Computed values

hexagonal Mo₃ReS₄Se₄ (space group P6̄m2, #187), -1% biaxial strain in the (0001) plane by PBE+D3(BJ) (remark: doubtful) → maximum local spin moment 0.403 μ_B
trigonal InVC₂ (space group P3m1, #156), -1% uniaxial strain along [0001] by PET-MAD-S 1.6 (machine-learned potential) → E(ε) − E(0) 0.774 meV per atom, σ (uniaxial, tension positive) -1.706 GPa
PtSe₂, sheet, +1.5% biaxial strain in its plane by PBE+SOC → electron affinity 4.41 eV
rhombohedral Pd₃Ni₄ (space group R3̄m, #166), no spin by DFT (PBE) (remark: doubtful) → average DOS within approximately ±0.4 eV of the Fermi level 1.954 states/eV per atom
hexagonal Sc₂CuGeN₄ (space group P6̄m2, #187) by DFT (PBEsol) → average DOS within approximately ±0.2 eV of the Fermi level 0.425 states/eV per atom
rhombohedral In₃GaP₃As (space group R3m, #160), -1% biaxial strain in the (0001) plane by MACE-MPA-0+D3(BJ) (machine-learned potential) → E(ε) − E(0) 2.137 meV per atom, half-trace of the in-plane stress tensor (compression negative) -1.369 GPa
trigonal Al₃PAs₂ (space group P3m1, #156), on the lattice of Ga3PAs2 by MACE-MPA-0 (machine-learned potential) → lowest optical-branch frequency at the BZ center (negative for an imaginary mode) 74.68 1/cm
InGaAlN3 (space group Imm2) by DFT (PBEsol) → ΔEf -0.66 eV atom⁻¹
Sr2RuNbO6 (space group I4/m), +0.75% biaxial strain in the (001) plane by DFT (PBE) → average DOS within approximately ±0.2 eV of the Fermi level 0.355 states/eV per atom, spin polarisation near the Fermi level -60.68 %, maximum local spin moment 0.623 μ_B
orthorhombic Ir₂PtCuAl₈ (space group C222, #21), +1.2% uniaxial strain along [001] by DFT (PBEsol) → a 5.219 Å, b lattice parameter 8.409 Å, c-axis length 8.542 Å, volumetric mass density 7.609 g cm⁻³, ⟨dNN⟩ 2.584 Å, shortest center-to-vertex distance in the Pt coordination polyhedron 2.586 Å
In6P3As2Sb (space group P-4m2), -1.2% uniaxial strain along [110] by DFT (PBEsol) → cell volume per atom 27.7 Å3/atom
monoclinic GaInB₂N₄ (space group P2/m, #10) by DFT (PBEsol) → cell volume per atom 11.2 Å3/atom
rhombohedral Sc₅Y₂N₇ (space group R3̄m, #166) by PET-MAD-S 1.6 (machine-learned potential) → ΔEf -2.11 eV atom⁻¹
In₂SeS, sheet by DFT (r2SCAN) (remark: doubtful) → ionisation energy 6.51 eV
tetragonal NbFeCo₃Cu₃ (space group P4̄m2, #115) by DFT (PBEsol) → volumetric mass density 9.296 g cm⁻³, ⟨dNN⟩ 2.496 Å, a 3.578 Å, c-axis length 7.201 Å, average Nb-site bond length (12 nearest neighbors) 2.570 Å
MoNiGeSi (space group P21/m) by DFT (PBE) → average DOS within approximately ±0.2 eV of the Fermi level 0.447 states/eV per atom
monoclinic Zr₄Hf₃N₇ (space group C2/m, #12), +1% biaxial strain in the (001) plane by MACE-MPA-0 (machine-learned potential) → cell volume per atom 12.1 Å3/atom
Ir3Ge7-type Mo₃Sb₇ by revTPSS → calculated E_gap 0.00 eV
tetragonal Cs₂AgInCl₆ (space group P4/mmm, #123) by SevenNet-0 (machine-learned potential) → ΔEf -1.44 eV atom⁻¹
orthorhombic Pb₂SbNbO₆ (space group Pmm2, #25) by DFT (PBEsol) → a 3.903 Å, b lattice parameter 5.976 Å, c-axis length 7.002 Å, volumetric mass density 7.372 g cm⁻³, ⟨dNN⟩ 2.038 Å
orthorhombic GeF₂ (space group P2₁2₁2₁, #19) by DFT (PBE) → me* 1.18 m_0
hexagonal Hf₂FeCo₃ (space group P6₃/mmc, #194) by DFT (PBE) → a 4.937 Å, c-axis length 7.781 Å
W2MoTe6, sheet by DFT (PBEsol) → me* 0.43 m_0
rhombohedral Zn₃Sc₂O₆ (space group R3m, #160), on the lattice of Zn3In2O6 by DFT (PBE) → calculated direct band gap 2.096 eV
NiAs-type NiTe, -2% uniaxial strain along [0001] by DFT (r2SCAN) → average DOS within approximately ±0.2 eV of the Fermi level 0.582 states/eV per atom
WNbIrPt (space group Pmm2) by revPBE → average DOS within approximately ±0.2 eV of the Fermi level 0.694 states/eV per atom, Fermi-surface average of vF 4.403 10⁵ m/s
Hg3SSe2 (space group I-4m2) by DFT (PBE) → lowest optical-branch frequency at the BZ center (negative for an imaginary mode) 20.83 1/cm
trigonal Bi₅AsSe₃Te₃ (space group P3m1, #156) by DFT (LDA) (remark: doubtful: the k-points may have missed a band edge, or a crossing of bands) → calculated direct band gap 0.242 eV
monoclinic YSc₂Al₃N₆ (space group C2/m, #12), -1% biaxial strain in the (001) plane by DFT (r2SCAN) → me* 0.38 m_0
trigonal TiO₂ (space group P3₂21, #154) by DFT (PBEsol) → ΔEf -2.98 eV atom⁻¹; vs lab value: TiO2 (phase not stated): formation enthalpy = -912 kJ/mol (rhombic form)
rhombohedral SnGeSb₂Te₅ (space group R3m, #160) by r2SCAN+rVV10 → ΔEf -0.13 eV atom⁻¹
Sn3SiSe8 (space group P-3m1), -2.25% biaxial strain in the (0001) plane by HSE06@PBE (remark: doubtful: the step to a band edge, which was taken from another method's bands, may not hold here) → calculated E_gap 0.75 eV